Computed values

formula, symmetry, theory, crystal density [g/cc], energy above the convex hull of competing phases [meV atom⁻¹], cohesive energy (E_coh) [eV per atom]
RbBaGdH6, P21, r2SCAN meta-GGA, 4.49, 33, 2.85